interstitial O near the interface of amorphous HfO2 on amorphous InGaZn4O7, 1.0 Å into the amorphous InGaZn4O7 from interface 2, bonded to 2 O at charge +2, bonded to 2 Hf + 1 Zn at charge -2 by HSE (remark: one site in one model; a metastable level; the glass itself may hold the carrier; includes a wider rearrangement of the stack; not converged with the cell's size; its depth differs with its charge; this method missed its lab check) → transition level above valence band of amorphous InGaZn4O7 (-1/-2) 1.49 eV, transition level below conduction band of amorphous InGaZn4O7 (-1/-2) 0.98 eV, transition level above valence band of amorphous HfO2 (-1/-2) 1.51 eV, transition level below conduction band of amorphous HfO2 (-1/-2) 4.04 eV